{"compound": "AlH3F surface species on an Al3Ta(110) slab with aluminum termination", "method": "rev-vdW-DF2", "remark": "some starts fell apart, so it may be short-lived", "shortest adsorbate-to-substrate Al–Ta bond distance [Å]": 2.72, "nearest-neighbour distance from adsorbate Al to surface Al [Å]": 2.73, "shortest adsorbate-to-substrate F–Al bond distance [Å]": 1.91, "shortest adsorbate-to-substrate H–Al bond distance [Å]": 1.81, "d(Al–F) in the adsorbate [Å]": 1.88, "longest Al-H bond length in the adsorbate [Å]": 1.82}
{"compound": "AlCl3 adsorbate on the clean (110) surface of tantalum", "system": "coverage 0.81 per nm², reacted: split into Al (on Ta) and 3 × Cl (on Ta), 3 Al-Cl bonds opened", "method": "r²SCAN+rVV10", "shortest Al(adsorbate)-Ta(surface) bond length [Å]": 2.62, "shortest Cl(adsorbate)-Ta(surface) bond length [Å]": 2.52}